Computed values

ωB97X-D3(BJ) predicts that gaseous IO2⁺ (singlet, cation of: iodine dioxide) has a distance from the iodine centre to a ligand oxygen atom of 1.775 Å and an angle O-I-O of 107 degrees.